Computed values

At the BEEF-vdW level, ordered Ge0.5Si0.5O2 (I41md) (ε_biax = -3% in the (001) plane) shows a calculated Eg^dir of 3.121 eV.

At the GGA-PBEsol level, Eu2H3Br (P-3m1) shows a formation energy of -1.08 eV/atom.

At the HSE level, alpha-Sr2VO4 (+1.5% biaxial strain parallel to (001), zero out-of-plane strain) shows a net spin moment of 0.14 Bohr magnetons per atom.

According to GGA-PBEsol, K2PdMg2Cl8 (C2/m) (remark: without LO-TO splitting) has a highest-frequency Γ mode without LO–TO splitting of 369 cm^-1.

According to GGA-PBEsol, YGa3 (Pm-3m) has a mass per unit volume of 6.652 g/cm^3, a mean NN distance of 2.974 Å, a lattice constant a of 4.206 Å and a ⟨d⟩ from the Y site to its 12 NNs of 2.974 Å.

According to PET-MAD-S 1.6 (machine-learned potential), Sr2Ca2SbBiSe (I4mm) has a bulk elastic modulus of 38 GPa.

At the LDA level, IrPt2PdSi4 (Pm) (ε_biax = -1% in the (010) plane) shows an atomic volume of 14.3 Å³/atom.

According to r²SCAN, CaNbVO6 (Cm) (shear strain of +4.5% between the [010] and [100] directions) (remark: doubtful: two programs disagree under PBEsol) has a reflectance (589 nm) of 17.09 % and an Im(ñ) at 193 nm of 1.261.